PBEsol ΔSCF on r²SCAN+rVV10 geometries run on non-crystalline HfO2 carrying 6.7 fluorine atoms per nm² of surface, O atom (bonded to H and C, and to Hf of the surface; donating an H bond to O) of intact adsorbed acetylacetone (enol), adsorbate coverage of 0.84 per nm² (remark: its lab check passed, but had no case like this; one small patch, and a learned potential made the glass; the surface is metastable, as it has a lower form) finished: O 1s binding energy (referenced to the vacuum level of the adsorbate-free surface, calibrated to one measured line) = 539.82 eV, O 1s BE shift from the substrate signal = 4.04 eV